{"compound": "slab model of the tetragonal Hf0.5Zr0.5O2 (100) surface (P42/nmc, free-standing, 8 cation layers)", "system": "indexing cell: 3.6 × 3.6 × 5.2 Å, cation order: alternating Hf/Zr planes, biaxial strain: +1.5%, adsorbates: none", "method": "r2SCAN on r2SCAN+rVV10 geometries", "remark": "not checked against measurements", "excess energy of the equally strained parent bulk over the zero-strain bulk monoclinic polymorph (P21/c) [meV per cation]": 120.3}